Simulation summary

With optB86b-vdW, we obtain for the (010) facet of pyrite-type palladium diselenide (9.4 Å thick film) an electronic DOS in a window of about ±0.2 eV centered on the Fermi energy of 0.421 states/eV per atom.
Calculations on the (100) surface of SrAgNiAs2 (I-4m2) (4.3 Å film) with PBEsol yield an E_vac − EF of 3.74 eV.
With HSE06@PBE, we obtain for Sr2ZnN2 (Fmmm) a theoretical energy gap of 1.69 eV.
Calculations on NaLiGa2Te4 (I-4) with PBE yield a harmonic mean of the directional hole effective masses of 0.392 m_e.
Calculations on the (100) facet of Zr4CoAu (I422) (13.3 Å thick film) with RPBE (remark: doubtful: it includes the strain energy of another functional's geometry) yield a surface energy σ of 1.51 J m⁻².
With PBEsol, we obtain for a (100) film of HfO2 (about 9 Å thick, with Ti for the outermost Hf) an electron affinity of 4.28 eV.
Calculations on the (11-20) facet of BaHfO2 (R3m) (5.6 Å thick film) with PBE yield an average distance from each atom to its closest neighbor of 2.084 Å, a film thickness measured between the outermost atomic centers of 5.374 Å and a shortest nearest-neighbor distance of 1.885 Å.
With MACE-MPA-0 (machine-learned potential), we obtain for the (100) facet of magnesia (MgO) (P4_2/mnm) (8.3 Å thick film) a surface energy σ of 0.96 J m⁻². When MgO (NaCl type, Fm-3m) is measured, the surface energy is 1.15 J/m² ((100) face).
Calculations on Th4AsP3Te4 (I-42m) with r2SCAN (remark: doubtful: the cell and its end members may not have kept one structure) yield a mixing enthalpy with respect to P4/nmm ThAsTe and P4/nmm ThPTe of 2.228 meV per atom.
Calculations on the (110) surface of LiSi2N3 (Cmc21) (4.6 Å film) with LDA yield a surface energy σ of 1.98 J m⁻².
With PBEsol, we obtain for the (11-20) surface of TiS (P-6m2) (6.4 Å film) an average distance from each atom to its closest neighbor of 2.392 Å, a film thickness measured between the outermost atomic centers of 5.205 Å and a shortest nearest-neighbor distance of 2.365 Å.
Calculations on LiAgF2 (P6_3/mmc) with PBEsol yield a lattice parameter a of 2.939 Å, a c-axis lattice parameter of 11.49 Å, a D_calc of 5.902 g/cm^3, an average distance from each atom to its closest neighbor of 2.130 Å and a shortest nearest-neighbor distance of 2.020 Å.